LuCuAuIn (space group F-43m) was studied in PET-OMat-S (machine-learned potential), where its transverse speed of sound in a polycrystal equals 1.470 km/s and its elastic Debye temperature equals 184.6 K.
Au2AgNaF8 (space group #97) was studied in PET-MAD-S 1.6 (machine-learned potential), where its transverse speed of sound in a polycrystal equals 1.595 km/s and its elastic Debye temperature equals 219.4 K.
Within SevenNet-0 (machine-learned potential), Zr2HfSi3O12 (space group #3) is found to have a transverse speed of sound in a polycrystal of 2.618 km/s and an elastic Debye temperature of 341.4 K.
Zn4MgS5 (space group #44) was studied in PBEsol, where its transverse speed of sound in a polycrystal equals 2.827 km/s and its elastic Debye temperature equals 348.2 K.
Within PET-OMat-S (machine-learned potential), Hg2ZnCd9S12 (space group #8) is found to have a transverse speed of sound in a polycrystal of 1.894 km/s and an elastic Debye temperature of 214.6 K.
MgCdZn2Te4 (space group Cm) was studied in PBEsol, where its transverse speed of sound in a polycrystal equals 1.809 km/s and its elastic Debye temperature equals 192.7 K.
Within MACE-MPA-0 (machine-learned potential), La2AlGaO6 (space group C2/m) is found to have a transverse speed of sound in a polycrystal of 3.007 km/s and an elastic Debye temperature of 443.9 K.
Within MACE-MPA-0 (machine-learned potential), Pd6Si2Ge (space group #174) is found to have a transverse speed of sound in a polycrystal of 2.263 km/s and an elastic Debye temperature of 309.1 K.
Within PET-MAD-S 1.6 (machine-learned potential), Zr3Hf3C5N (space group #157) is found to have a transverse speed of sound in a polycrystal of 3.697 km/s and an elastic Debye temperature of 524.2 K.
Zn5S4Se (space group Cm) was studied in PBEsol, where its transverse speed of sound in a polycrystal equals 2.732 km/s and its elastic Debye temperature equals 335.9 K.
AlGa3Sb3Bi (space group #25) was studied in PET-MAD-S 1.6 (machine-learned potential), where its transverse speed of sound in a polycrystal equals 2.200 km/s and its elastic Debye temperature equals 234.7 K.
Cu2ScInW4O16 (space group C2) was studied in PET-OMAD-S (machine-learned potential), where its transverse speed of sound in a polycrystal equals 2.527 km/s and its elastic Debye temperature equals 375.3 K.